Simulation summary

1. Cu substituting for In near the a-HfO2/a-In3GaZn2O8 interface, 0.6 Å from interface 2 in a-In3GaZn2O8, coordinated by 6 O: TASK (remark: one site in one model; the glass itself may hold the carrier; includes a wider rearrangement of the stack; involves a charge at which the stack's own anions bond to each other; a broken-symmetry spin state) defect level (+2/+1) above EV of a-In3GaZn2O8 0.13 eV